a-InGaZnO$_{4}$ (cooling rate 3 K/ps), O atom (bonded to 1 In, 1 Ga and 1 Zn; 3.11 Å from the defect) at interstitial H (charge -1; as H on metal; nearest metals Zn at 1.6 Å, Zn at 1.7 Å, Ga at 2.7 Å, In at 2.9 Å and In at 3.3 Å) | LAK on r2SCAN geometries (remark: such values missed their lab check; a learned potential made the glass; usually not the lowest form at this charge) | ¹⁷O C_Q 4.24 MHz